First-principles data

Task: estimate the PBEsol result for ordered InP<sub>0.2</sub>As<sub>0.8</sub> in I-4m2.
Answer: Voigt–Reuss–Hill shear modulus 27.37 GPa, E<sub>VRH</sub> 70.88 GPa, C<sub>11</sub> 100.1 GPa, C<sub>12</sub> 27.35 GPa, C<sub>13</sub> 45.69 GPa and C<sub>33</sub> 80.98 GPa

Q: What does PBEsol give for Ti<sub>3</sub>MnAu<sub>8</sub> in Immm (remark: doubtful: it relaxed to a cell whose proportions differ from the given one's by over 8%)?
A: The incompressibility is 169 GPa.

Task: estimate the PBEsol result for TaNb<sub>2</sub>Si<sub>2</sub>C<sub>5</sub> in P3m1 (remark: without LO-TO splitting).
Answer: top zone-centre optical mode 792 cm^-1

Task: estimate the rVV10 result for GeBi<sub>2</sub>Te<sub>4</sub> in R-3m (ε = -3.6% along [1-100], all other strain components zero).
Answer: lowest zone-center optical phonon frequency (negative if imaginary) 18.71 cm^-1

Task: estimate the r2SCAN result for Cs<sub>3</sub>KLi<sub>4</sub>O<sub>4</sub> in P1.
Answer: lowest zone-center optical phonon frequency (negative if imaginary) 22.67 cm^-1, mean electronic dielectric constant ε<sub>∞</sub> 2.740 and long-wavelength refractive index n<sub>∞</sub> averaged over polarisation directions 1.655

Task: estimate the r2SCAN result for CuZnGa in P-62m.
Answer: average volume per atom 13.8 Å3/atom

Task: estimate the PBEsol result for In6AsSb5 in P3m1.
Answer: Voigt–Reuss–Hill shear modulus 20.56 GPa, E<sub>VRH</sub> 53.37 GPa, C<sub>11</sub> 75.33 GPa, C<sub>12</sub> 30.88 GPa, C<sub>13</sub> 25.94 GPa and C<sub>33</sub> 80.41 GPa

Task: estimate the PBEsol result for Na<sub>3</sub>InI<sub>2</sub>Cl<sub>4</sub> in P-1 (biaxially strained by +2% in the (001) plane).
Answer: E<sub>strain</sub> 1.964 meV per atom and average in-plane normal stress (+ tensile, − compressive) 0.525 GPa